Calculated properties

cubic InP in F-43m, no. 216, P-site Se at the 90° In-core Shockley partial, Burgers vector 1/6⟨112⟩, line along ⟨110⟩, glide plane (111), core structure: glide set, with the double-period reconstruction, one defect per 16.7 Å of line / HSE06 on r2SCAN geometries (remark: not checked against measurements) / equilibrium charge state q at the dislocation core for EF = E_VBM + 64% of Eg 1 e / most stable charge state in the bulk with the Fermi level 64% of the way up the gap 1 e
cubic SiC in F-43m, no. 216, Si-site N at the 30° C-core Shockley partial, Burgers vector 1/6⟨112⟩, line along ⟨110⟩, glide plane (111), core structure: glide set, with its core atoms paired along the line, one defect per 12.3 Å of line / HSE06 on r2SCAN geometries (remark: not checked against measurements) / ground-state charge of the core-segregated defect with EF at the middle of the band gap 0.00 e / equilibrium charge state q in the bulk for EF = E_VBM + Eg/2 1 e / charge transition level ε(+1/0) at the dislocation core, relative to the bulk VBM 0.84 eV / charge transition level ε(0/-1) at the dislocation core, relative to the bulk VBM 2.06 eV / (+1/0) transition level above the bulk valence band maximum for the defect in bulk material 1.86 eV / (0/-1) transition level above the bulk valence band maximum for the defect in bulk material 2.19 eV